DFT results

compound  system  method  remark  product N-H distance for the bond that was broken [Å]  Mayer bond order between the formerly bonded N and H atoms in the product  newly formed Cu–N bond distance in the product [Å]  Cu–N Mayer bond order in the product (new bond)  newly formed Cu–H bond distance in the product [Å]  Cu–H Mayer bond order in the product (new bond)
gas-phase oxidative addition Cu(hfac) + NH3 → CuH(hfac)(NH2)  hfac: hexafluoroacetylacetonate  ωB97X-D3(BJ)  a species has a lower, rearranged form; a species is a high-lying triplet, not what would really form  2.56  0.00  1.97  0.57  1.54  0.90